DFT results

compound & space group & theory & atomic volume [Å^3/atom] \\
\hline
TiV2SnS8 & P2/m & HSE06+D3(BJ) & 18.2 \\